{"compound": "Rh(EtCp)(chd)/H2O2 thermal ALD process for Rh on Rh(111)", "system": "doses: 10 Pa for 2 s then 100 Pa for 10 s, with 5 s purges, chd: 1,3-cyclohexadiene", "method": "a mean-field microkinetic model on r2SCAN+rVV10//rev-vdW-DF2 (worse than guessing on published processes)", "remark": "this model missed its lab check; depends on steps whose barriers are unknown; the model has no sink for the precursor's carbon, so any that stays limits growth; the slab's lower magnetic state isn't used; no growth of Rh, with solid C favoured; that may be false, as this functional puts deposition too far uphill; not yet steady", "net growth per cycle (GPC) of Rh at 200 °C [atoms/nm²]": 0.0070}